Computed values

Formula, Case, Functional, Remark, Depth of the bulk valence band maximum below the vacuum level of the positive polar face [eV], Ionization energy from the bulk VBM at the negative polar surface [eV]
a free-standing (101) film of 8 cation layers cut from polar orthorhombic (Pca21) HfO2, "polar axis c, at +1.5% biaxial strain, bare", r2SCAN+rVV10, the same calculation in HSE06 missed its lab check; it may have no barrier to the lower form; only metastable; the k-mesh can miss a band edge, 5.66, 7.77